formula  case  functional  remark  result
orthorhombic (Pca2_1) HfO2(001) ferroelectric capacitor with Ti-terminated TiN(111) electrodes at zero bias  8 cation planes thick, rock-salt TiN strained to fit the film, abrupt single-domain model, polarization counted from cubic fluorite, with 1 O removed for each outermost cation at its top interface, polarized away from the top interface  r²SCAN+rVV10  the same calculation in HSE06 missed its lab check  electron barrier (interface that the polarization points away from) 1.37 eV; electron barrier (interface that the polarization points toward) 1.30 eV; hole barrier (interface that the polarization points away from) 3.60 eV; hole barrier (interface that the polarization points toward) 3.66 eV
a shorted capacitor of wurtzite Al0.67Sc0.33N (0001) between Mo(110) electrodes  8 cation planes thick, ordered alloy with zigzag chains of the rarer cation, bcc Mo strained to fit the film, single domain, with Ti in place of the metal of the electrode's first plane at its top interface, polarized toward the top interface  LDA on r²SCAN+rVV10 geometries  the same calculation in HSE06 missed its lab check; an interface reacted  electron barrier (interface that the polarization points away from) 0.79 eV; electron barrier (interface that the polarization points toward) 0.60 eV; hole barrier (interface that the polarization points away from) 1.97 eV; hole barrier (interface that the polarization points toward) 2.16 eV
wurtzite-phase Al0.67Sc0.33N(0001) layer between two platinum (111) contacts held at the same potential  8 cation planes thick, ordered alloy with zigzag chains of the rarer cation, fcc Pt strained to fit the film, single domain, with In in place of all the outermost cations at its top interface, polarized away from the top interface  PBEsol with a finer k-mesh on r²SCAN+rVV10 geometries  the same calculation in HSE06 missed its lab check; an interface reacted  electron barrier (interface that the polarization points away from) 2.10 eV; electron barrier (interface that the polarization points toward) 1.71 eV; hole barrier (interface that the polarization points away from) 0.58 eV; hole barrier (interface that the polarization points toward) 0.97 eV
wurtzite-phase Ga0.67Sc0.33N(0001) layer between two rhodium (111) contacts held at the same potential  8 cation monolayers, chemically ordered with zigzag rows of the minor cation, single-domain state, abrupt contacts to fcc Rh strained onto the film  LDA on r²SCAN+rVV10 geometries  the same calculation in HSE06 missed its lab check  electron barrier (interface that the polarization points away from) 1.65 eV; electron barrier (interface that the polarization points toward) 1.93 eV; hole barrier (interface that the polarization points away from) 1.45 eV; hole barrier (interface that the polarization points toward) 1.18 eV
tetragonal (P4mm) PbTiO3(001) sandwiched between short-circuited Pt(001) electrodes  PbO-terminated, 17 cation planes thick, fcc Pt electrodes lattice-matched to the film, sharp monodomain model, top interface's terminal cations fully replaced by Ba, P pointing up, toward the top interface  PBEsol with a finer k-mesh on r²SCAN+rVV10 geometries  the same calculation in HSE06 missed its lab check; carriers spilled into the film in r2SCAN+rVV10, so barriers and fields reflect a pinned band edge, not the interface  electron barrier (interface that the polarization points away from) 1.02 eV; electron barrier (interface that the polarization points toward) -0.08 eV; hole barrier (interface that the polarization points away from) 0.62 eV; hole barrier (interface that the polarization points toward) 1.72 eV
shorted capacitor of monoclinic (P21/c) ZrO2 (001) between O-ended IrO2(100) electrodes  8 cation planes thick, clamped to the polar phase's lattice, twofold axis a along the polar phase's long axis, rutile IrO2 strained to fit the film, single domain  PBEsol with a finer k-mesh on r²SCAN+rVV10 geometries  the same calculation in HSE06 missed its lab check; an electrode reconstructed  electron barrier (mean of both interfaces) 1.67 eV; hole barrier (mean of both interfaces) 1.96 eV
shorted capacitor with tetragonal (P42/nmc) HfO2(100) meeting the terminal Ta plane of TaN(111) at both interfaces  thickness 8 cation planes, lattice fixed to that of the polar phase, pseudocubic notation, in-plane fourfold axis along the long axis of the polar phase, rocksalt TaN electrodes matched to the film, abrupt single-domain  TASK on r²SCAN+rVV10 geometries  the same calculation in HSE06 missed its lab check; an electrode reconstructed  electron barrier (mean of both interfaces) 1.21 eV; hole barrier (mean of both interfaces) 4.85 eV
wurtzite-phase ZnO (0001) layer between two grounded N-terminated WN (0001) contacts  8-cation-plane slab, WN in the NiAs structure epitaxially strained to the slab, atomically abrupt contacts, no domain walls  HSE06 band edges on the r²SCAN+rVV10 line-up  this method missed its lab check; an electrode reconstructed; a band edge is near the Fermi level in r2SCAN+rVV10, so carriers may spill into the film  electron barrier (interface that the polarization points away from) 0.54 eV; electron barrier (interface that the polarization points toward) 0.88 eV; hole barrier (interface that the polarization points away from) 2.01 eV; hole barrier (interface that the polarization points toward) 1.67 eV
a shorted capacitor of polar (Pca21) Hf0.5Zr0.5O2 (111) between Rh(111) electrodes  6 cation planes thick, ordered alloy, fcc Rh strained to fit the film, abrupt single-domain model, polarization counted from cubic fluorite, with 1/2 O removed for each outermost cation at its top interface, polarized away from the top interface  HSE06 band edges on the r²SCAN+rVV10 line-up  this method missed its lab check  electron barrier (interface that the polarization points away from) 2.21 eV; electron barrier (interface that the polarization points toward) 2.57 eV; hole barrier (interface that the polarization points away from) 3.52 eV; hole barrier (interface that the polarization points toward) 3.16 eV
W/o-Hf0.5Zr0.5O2/W stack in short circuit ((001)-oriented Pca2_1 film, (110)-oriented metal)  8 cation planes thick, ordered alloy, bcc W strained to fit the film, single domain, polarization counted from cubic fluorite, with Ge in place of all the outermost cations at its top interface, polarized toward the top interface  HSE06 band edges on the r²SCAN+rVV10 line-up  this method missed its lab check; an interface reacted  electron barrier (interface that the polarization points away from) 1.89 eV; electron barrier (interface that the polarization points toward) 1.77 eV; hole barrier (interface that the polarization points away from) 3.86 eV; hole barrier (interface that the polarization points toward) 3.99 eV
a shorted capacitor of polar (Pca21) Hf0.5Zr0.5O2 (001) between CoAl(110) electrodes  8 cation planes thick, ordered alloy, CsCl-type CoAl strained to fit the film, abrupt single-domain model, polarization counted from cubic fluorite  PBEsol with a finer k-mesh on r²SCAN+rVV10 geometries  the same calculation in HSE06 missed its lab check; the electrode is strained by up to 6.9%; sensitive to spin  electron barrier (interface that the polarization points away from) 1.05 eV; electron barrier (interface that the polarization points toward) 2.15 eV; hole barrier (interface that the polarization points toward) 1.91 eV
a shorted capacitor of polar (Pca21) ZrO2 (001) between N-ended TiN(111) electrodes  8 cation planes thick, rock-salt TiN strained to fit the film, abrupt single-domain model, polarization counted from cubic fluorite  TASK on r²SCAN+rVV10 geometries  the same calculation in HSE06 missed its lab check; an electrode reconstructed  electron barrier (interface that the polarization points away from) 2.76 eV; electron barrier (interface that the polarization points toward) 4.46 eV; hole barrier (interface that the polarization points away from) 2.39 eV; hole barrier (interface that the polarization points toward) 0.70 eV
shorted Hf0.5Zr0.5O2 FeCAP (Pca21 phase, (001) orientation) with TiC(110) on both sides  8 cation planes thick, ordered alloy, rock-salt TiC strained to fit the film, single domain, polarization counted from cubic fluorite  RPBE on r²SCAN+rVV10 geometries  the same calculation in HSE06 missed its lab check; an electrode reconstructed; an interface reacted  electron barrier (interface that the polarization points away from) 1.65 eV; electron barrier (interface that the polarization points toward) 1.13 eV; hole barrier (interface that the polarization points away from) 2.51 eV; hole barrier (interface that the polarization points toward) 3.03 eV
shorted Hf0.5Zr0.5O2 FeCAP (Pca21 phase, (001) orientation) with CoSi2(110) on both sides  ordered-alloy film of 8 cation layers, fluorite-structure CoSi2 strained to the film lattice, monodomain with sharp interfaces, polarization relative to the cubic fluorite phase  LDA on r²SCAN+rVV10 geometries  the same calculation in HSE06 missed its lab check  electron barrier (interface that the polarization points toward) 1.65 eV
a shorted capacitor of polar (Pca21) Hf0.5Zr0.5O2 (001) between Ti-ended TiN(111) electrodes  8 cation planes thick, ordered alloy, rock-salt TiN strained to fit the film, single domain, polarization counted from cubic fluorite, with Al in place of all the outermost cations and 1/2 O removed for each outermost cation at its top interface, polarized away from the top interface  r²SCAN+rVV10  the same calculation in HSE06 missed its lab check; the film became distorted at an interface  electron barrier (interface that the polarization points away from) 1.52 eV; electron barrier (interface that the polarization points toward) 0.37 eV; hole barrier (interface that the polarization points away from) 3.07 eV; hole barrier (interface that the polarization points toward) 4.21 eV
W/o-HfO2/W stack in short circuit ((001)-oriented Pca2_1 film, (110)-oriented metal)  8 cation planes thick, bcc W strained to fit the film, abrupt single-domain model, polarization counted from cubic fluorite, with 1/2 O added for each outermost cation at its top interface, polarized toward the top interface  PBEsol with a finer k-mesh on r²SCAN+rVV10 geometries  the same calculation in HSE06 missed its lab check  electron barrier (interface that the polarization points away from) 1.57 eV; electron barrier (interface that the polarization points toward) 1.87 eV; hole barrier (interface that the polarization points away from) 2.82 eV; hole barrier (interface that the polarization points toward) 2.52 eV
short-circuited NiSi2/o-ZrO2/NiSi2 heterostructure (polar Pca2_1 phase, Ni-terminated electrodes, all layers (001)-oriented)  8 cation layers, fluorite (C1) NiSi2 pseudomorphic to the film, single ferroelectric domain, abrupt junctions, P relative to centrosymmetric cubic fluorite  RPBE on r²SCAN+rVV10 geometries  the same calculation in HSE06 missed its lab check; the electrode is strained by up to 5.8%  electron barrier (interface that the polarization points toward) 2.52 eV; hole barrier (interface that the polarization points toward) 1.39 eV
tetragonal (P4mm) PbTiO3(001) sandwiched between short-circuited Ir(001) electrodes  16 cation planes thick, TiO2 bottom and PbO top terminations, fcc Ir coherently strained to the film, atomically sharp monodomain model, upward polarization (toward the top interface)  TASK on r²SCAN+rVV10 geometries  the same calculation in HSE06 missed its lab check  electron barrier (interface that the polarization points away from) 0.93 eV; electron barrier (interface that the polarization points toward) 1.16 eV; hole barrier (interface that the polarization points away from) 1.64 eV; hole barrier (interface that the polarization points toward) 1.41 eV
W/o-ZrO2/W stack in short circuit ((001)-oriented Pca2_1 film, (110)-oriented metal)  8 cation planes thick, bcc W strained to fit the film, abrupt single-domain model, polarization counted from cubic fluorite, with 1/2 F added for each outermost cation at its top interface, polarized away from the top interface  TASK on r²SCAN+rVV10 geometries  the same calculation in HSE06 missed its lab check  electron barrier (interface that the polarization points away from) 1.57 eV; electron barrier (interface that the polarization points toward) 2.23 eV; hole barrier (interface that the polarization points away from) 3.55 eV; hole barrier (interface that the polarization points toward) 2.90 eV
wurtzite-phase ZnO(0001) layer between two copper (111) contacts held at the same potential  8 cation layers, fcc copper pseudomorphic to the film, single ferroelectric domain, abrupt junctions  HSE06 band edges on the r²SCAN+rVV10 line-up  this method missed its lab check; sensitive to the k-mesh; a band edge is near the Fermi level in r2SCAN+rVV10, so carriers may spill into the film  electron barrier (interface that the polarization points away from) 0.05 eV; electron barrier (interface that the polarization points toward) 0.60 eV; hole barrier (interface that the polarization points away from) 2.50 eV; hole barrier (interface that the polarization points toward) 1.95 eV
orthorhombic (Pca2_1) Hf0.5Zr0.5O2(001) ferroelectric capacitor with O-terminated IrO2(100) electrodes at zero bias  8 cation planes thick, ordered alloy, rutile IrO2 strained to fit the film, abrupt single-domain model, polarization counted from cubic fluorite, with 1/2 O removed for each outermost cation at its top interface, polarized away from the top interface  PBEsol on r²SCAN+rVV10 geometries  the same calculation in HSE06 missed its lab check  electron barrier (interface that the polarization points away from) 2.01 eV; electron barrier (interface that the polarization points toward) 1.10 eV; hole barrier (interface that the polarization points away from) 2.00 eV; hole barrier (interface that the polarization points toward) 2.92 eV
shorted thin-film capacitor of wurtzite-structured Al0.67Sc0.33N(0001) with Ti-terminated TiN(111) as top and bottom electrodes  8 cation planes thick, ordered alloy with zigzag chains of the rarer cation, rock-salt TiN strained to fit the film, single domain, with Mg in place of all the outermost cations at its top interface, polarized toward the top interface  RPBE on r²SCAN+rVV10 geometries  the same calculation in HSE06 missed its lab check; the electrode is strained by up to 5.6%; an interface reacted  electron barrier (interface that the polarization points away from) 0.45 eV; electron barrier (interface that the polarization points toward) 1.06 eV; hole barrier (interface that the polarization points away from) 2.46 eV; hole barrier (interface that the polarization points toward) 1.85 eV
a shorted capacitor of tetragonal (P4mm) KNbO3 (001) between TiN(001) electrodes  16 cation planes thick, ending in NbO2 below and KO above, rock-salt TiN strained to fit the film, started as one domain, polarized toward the top interface, polarity named as it started  PBEsol with a finer k-mesh on r²SCAN+rVV10 geometries  the same calculation in HSE06 missed its lab check; the electrode is strained by up to 6.0%; the film split into two opposed domains, so its polarization and field are only means; carriers spilled into the film in r2SCAN+rVV10, so barriers and fields reflect a pinned band edge, not the interface; rough, as the potential in the film isn't linear  electron barrier (interface that the polarization points away from) -0.27 eV; electron barrier (interface that the polarization points toward) -0.61 eV; hole barrier (interface that the polarization points away from) 1.76 eV; hole barrier (interface that the polarization points toward) 2.10 eV
shorted capacitor of (0001)-oriented wurtzite-type GaN with (001)-oriented, SrO-terminated SrVO3 electrodes  abrupt single-domain model, 8 cation planes across the film, cubic perovskite SrVO3 lattice-matched to the film by strain  LDA on r²SCAN+rVV10 geometries  the same calculation in HSE06 missed its lab check; an electrode reconstructed; sensitive to spin; carriers spilled into the film in r2SCAN+rVV10, so barriers and fields reflect a pinned band edge, not the interface; in GaN, electron barriers came out too high and hole barriers too low  electron barrier (interface that the polarization points away from) 2.25 eV; electron barrier (interface that the polarization points toward) -0.51 eV; hole barrier (interface that the polarization points away from) -0.30 eV; hole barrier (interface that the polarization points toward) 2.46 eV
shorted thin-film capacitor of wurtzite-structured Ga0.67Sc0.33N(0001) with Al-terminated RhAl(001) as top and bottom electrodes  8-cation-layer monodomain film, minority cations ordered in zigzag chains, sharp interfaces, CsCl-structure RhAl electrodes strained to the film lattice  LDA on r²SCAN+rVV10 geometries  the same calculation in HSE06 missed its lab check  electron barrier (interface that the polarization points away from) 0.50 eV; electron barrier (interface that the polarization points toward) 1.62 eV; hole barrier (interface that the polarization points away from) 2.60 eV; hole barrier (interface that the polarization points toward) 1.48 eV
shorted capacitor of monoclinic (P21/c) ZrO2 (001) between O-ended RuO2(100) electrodes  8 cation planes thick, clamped to the polar phase's lattice, twofold axis a along the polar phase's long axis, rutile RuO2 strained to fit the film, abrupt single-domain model  PBEsol with a finer k-mesh on r²SCAN+rVV10 geometries  the same calculation in HSE06 missed its lab check; an electrode reconstructed  electron barrier (mean of both interfaces) 2.15 eV; hole barrier (mean of both interfaces) 1.50 eV
Ru/o-ZrO2/Ru stack in short circuit ((111)-oriented Pca2_1 film, (0001)-oriented metal)  single-domain film of 10 cation planes, atomically sharp contacts to hcp ruthenium strained to match it, polarization with respect to the cubic fluorite phase  r²SCAN+rVV10  the same calculation in HSE06 missed its lab check  electron barrier (interface that the polarization points away from) 1.63 eV; electron barrier (interface that the polarization points toward) 1.89 eV; hole barrier (interface that the polarization points away from) 2.75 eV; hole barrier (interface that the polarization points toward) 2.50 eV
Cr/o-HfO2/Cr stack in short circuit ((001)-oriented Pca2_1 film, (110)-oriented metal)  8 cation layers in the film, Cr (bcc, Im-3m) strained to the film's in-plane lattice, sharp-interface monodomain model, P defined with respect to cubic fluorite  PBEsol with a finer k-mesh on r²SCAN+rVV10 geometries  the same calculation in HSE06 missed its lab check; the electrode is strained by up to 5.4%; sensitive to spin  electron barrier (interface that the polarization points away from) 1.41 eV; electron barrier (interface that the polarization points toward) 1.57 eV; hole barrier (interface that the polarization points away from) 2.98 eV; hole barrier (interface that the polarization points toward) 2.82 eV
tetragonal (P4mm) BaTiO3(001) sandwiched between short-circuited Pt(001) electrodes  25 cation planes thick, BaO-terminated, fcc Pt electrodes strained to the film, abrupt single-domain model  PBEsol on r²SCAN+rVV10 geometries  the same calculation in HSE06 missed its lab check  electron barrier (interface that the polarization points away from) 0.46 eV; electron barrier (interface that the polarization points toward) 0.90 eV; hole barrier (interface that the polarization points away from) 1.37 eV; hole barrier (interface that the polarization points toward) 0.93 eV
a shorted capacitor of tetragonal (P4mm) PbZr0.5Ti0.5O3 (001) between Pd(001) electrodes  16 cation planes thick, ending in (Zr,Ti)O2 below and PbO above, ordered alloy, fcc Pd strained to fit the film, single domain, polarized toward the top interface  LDA on r²SCAN+rVV10 geometries  the same calculation in HSE06 missed its lab check; sensitive to the k-mesh; sensitive to spin  electron barrier (interface that the polarization points away from) 1.49 eV; electron barrier (interface that the polarization points toward) 1.73 eV; hole barrier (interface that the polarization points away from) 0.85 eV; hole barrier (interface that the polarization points toward) 0.61 eV